DFT results

Task: estimate the vdW-DF2 result for PH3 adsorbed on bare ZrN(100) (coverage 0.73 per nm², intact) (remark: the same calculation in r2SCAN+rVV10 missed its lab check; the program warned about an electronic state).
Answer: adsorption energy (negative if bound) -0.60 eV

Q: What does HSE give for F on O's site next to La on Hf's site in HfO2 (Pca21) (charge +1, spin 1/2, on the O site with 3 Hf at a mean 2.10 Å, about C1 symmetry, nucleus: Hf with 7 O at 2.01 to 2.33 Å, 2.09 Å from the atom with the most spin) (remark: a lower, rearranged state exists; the electron may be partly the host's own; the isotropic part lacks core polarization)?
A: The isotropic ¹⁷⁷Hf hyperfine coupling a is -24.4 MHz and the axial ¹⁷⁷Hf hyperfine coupling b (A∥ = a + 2b) is -1.04 MHz.

Q: What does RPBE//rev-vdW-DF2 give for the reaction Al(N(CH3)2)2(Cp)* → Al(N(CH3)2)2* + (Cp)* on Al/Cu-terminated η2-CuAl(001) (axes b < c < a) (remark: an adsorbate's ring lies on the surface, and has nearly left its metal; the barrier may be too low, as DFT didn't follow the whole path)?
A: The activation barrier from the adsorbed reactant is 0.47 eV.

Q: What does PBEsol on r2SCAN+rVV10 geometries give for a substrate-free ZrO₂ film with a thickness of 6 cation layers, cut parallel to the (111) plane of the polar Pca21 crystal (polar direction c, 1×2 lateral cell, positive face capped with 2 OH⁻ and negative face with 2 H⁺, 2 La atoms on the Zr sublattice and 1 vacant O site per 92 Å² cell, dopants confined to the outermost cation layer of the negative-polarity face) (remark: the same calculation in r2SCAN+rVV10 missed its lab check; includes a lasting rearrangement of the host)?
A: The segregation energy from the film's middle (negative if favorable) is -1.443 eV per La.

Q: What does r2SCAN molecular dynamics give for the recoil ejection of Al from the surface of clean (101̄0) surface of AlN (T = 0 K, cell area A = 0.93 nm², outward recoil ⊥ surface, Al bound to 4 substrate N atoms, height −0.76 Å relative to the topmost atom) (remark: not checked against measurements)?
A: The threshold recoil energy is 17.1 eV and the ratio of the threshold recoil energy to the frozen-atom removal energy is 1.23.

Task: estimate the LAK on r2SCAN geometries result for an H atom (neighbours Zn at 1.66 Å (which has 3 O), Zn at 1.67 Å (3 O); nearest O at 2.73 and 2.73 Å) at an O vacancy holding two H (charge 0; as two H on metals; the missing O was bonded to 4 Zn; nearest metals Zn at 1.9 Å, Zn at 1.9 Å, Zn at 2.3 Å, Zn at 2.4 Å and Zn at 3.1 Å) in a-InZnO (In:Zn = 1:5) (remark: such values missed their lab check, which had only other elements; a learned potential made the glass).
Answer: quadrupole coupling C_Q of ²H 0.050 MHz and field-gradient asymmetry η 0.87

Q: What does ωB97M-V//r2SCAN+rVV10 give for the reaction O-H* + Ti(NMe2)4 → O-Ti(NMe2)3* + HNMe2 (first ligand exchange) on GaAs(110) with adsorbed OH (one per top Ga) and H (one per top As) (in-plane supercell area 1.35 nm²) (remark: not checked against measurements)?
A: The adsorption energy before reaction (negative if bound) is -1.03 eV, the reaction energy (from the separated reactants to the separated products) is -1.35 eV, the reaction energy (from the separated reactants to the separated products, at the best site found) is -1.85 eV, the reaction energy (from the separated reactants to the adsorbed products, before desorption) is -1.54 eV and the desorption energy of the gaseous product is 0.19 eV.

Q: What does optB88-vdW//rev-vdW-DF2 give for the reaction Ru(PhEt)(chd)* → Ru(cyclo[C(CH2CH2)CHCHCHCHCH])(chd)* + H* on Ru(10-15) precovered with 11.8 H per nm² (1.69 nm² cell, PhEt: ethylbenzene, chd: 1,3-cyclohexadiene) (remark: the same calculation in rev-vdW-DF2 missed its lab check on clean surfaces' barriers; an adsorbate's ring lies on the surface, and has nearly left its metal)?
A: The activation barrier from the adsorbed reactant is 0.96 eV.

Q: What does PBE0-D3(BJ)/SMD//B3LYP-D4 give for water attack on the SiF₂-NH Si-N bond of the cyclic silicon nitride cluster SiF₂NH(SiH₂NH)₃ in aqueous solution (neat H₂O, associative path, 3 added explicit H₂O) (remark: this method missed its lab check; ωB97M-V's Si-N barriers are far below those from measured etch rates)?
A: The Gibbs energy barrier at 25 °C (largest rise from the reactants or any minimum reached first) is 41.4 kJ/mol and the log10 of the Eyring rate per bond in s⁻¹ (25 °C, in pure water) is 5.5.

Q: What does RPBE//r2SCAN+rVV10 give for the etch step (*Ge)GeF3 + Br(g) → *Ge• + GeBrF3(g) (Br• breaking the last Ge-Ge back bond; once the site has reacted with 2 F2) on F-terminated Ge(110) with one F per top-layer Ge atom (1.36 nm² slab cell) (remark: not checked against measurements; without the halogen atom's spin-orbit coupling)?
A: The adsorption energy before reaction (negative if bound) is 0.09 eV.

Task: estimate the HSE result for Zn on Si's site near the interface of amorphous SiO2 on amorphous InGaZnO4 (1.1 Å into the amorphous SiO2 from interface 1, at a site bonded to 4 O) (remark: one site in one model; involves a charge at which the stack's own anions bond to each other; not converged with the cell's size; this method missed its lab check).
Answer: transition level above valence band of amorphous InGaZnO4 (+2/+1) 0.07 eV, transition level below conduction band of amorphous InGaZnO4 (+2/+1) 2.56 eV, transition level above valence band of amorphous SiO2 (+2/+1) 0.52 eV and transition level below conduction band of amorphous SiO2 (+2/+1) 6.96 eV

Task: estimate the rev-vdW-DF2 result for an ordered monolayer of the carboxylic acid C12H25NO2 (R-COOH → RCOO* + H*, R = 11-aminoundecyl, H* on a surface anion) on pristine (101̄0) surface of wurtzite ZnO (grafting density 3.98 molecules/nm², 2 per simulation cell) (remark: this kind of calculation missed its lab check).
Answer: monolayer thickness (from the uncoated surface's top atom to the molecules', not counting H) 12.2 Å

Q: What does HSE give for the sulfur-boron pair (S_C–B_C) in 4H-silicon carbide (4H polytype, charge 0, spin 1/2, on the hexagonal site of C and the quasi-cubic site of C, about C1 symmetry, nucleus: Si with 4 C at 1.88 to 1.90 Å, 2.73 Å from the atom with the most spin) (remark: probably depends on the cell's size; the isotropic part lacks core polarization)?
A: The isotropic ²⁹Si hyperfine coupling a is 5.02 MHz and the axial ²⁹Si hyperfine coupling b (A∥ = a + 2b) is -2.31 MHz.

Q: What does transition-state theory on r2SCAN+rVV10 give for a Pd monomer at a close-packed step on Ag(100) (remark: this method missed its lab check on barriers)?
A: The rate per path of hopping on the terrace (25 °C) is 0.028 s⁻¹, the rate per path of hopping on the terrace (100 °C) is 18 s⁻¹, the rate per path of hopping on the terrace (250 °C) is 30000 s⁻¹ and the rate per path of hopping on the terrace (400 °C) is 1.8e+06 s⁻¹.

Q: What does RPBE-D3(0) on r2SCAN+rVV10 geometries give for one bromine atom on free-standing monolayer hexagonal BN with a Stone–Wales defect (defect relaxes to a structure with nonequivalent sides, one referred to as upper, at the TS for threading through) (remark: bonds of the sheet break open; new bonds form within the sheet; the guest pulls one of the sheet's atoms from its place; the atom heals the defect)?
A: The net spin moment is 1 μB.

Q: What does r²SCAN give for a Zn atom (neighbours O at 1.91, 1.99 and 2.06 Å; H at 1.63 Å; nearest metal Zn at 2.71 Å; 1.63 Å from the defect) at an O vacancy holding one H (charge -1; as H on metal; the missing O was bonded to 3 In and 1 Zn; nearest metals Zn at 2.1 Å, In at 2.3 Å, In at 2.5 Å, In at 2.5 Å and In at 2.8 Å) in amorphous InGaZnO4 of low density (5.53 g/cm³) (remark: not checked against measurements; a learned potential made the glass; it may ionize in a larger cell; metals trap two of the electrons, and in HSE06 such forms are almost never as stable as charge +1; without the cell's charged background, about 0.2 eV higher per unit of positive charge; with the core hole its sign may differ)?
A: The initial-state Zn 1s binding-energy shift (relative to its element's mean in the defect-free film) is 0.63 eV and the initial-state Zn 1s binding-energy shift (relative to the same atom without the defect) is 0.10 eV.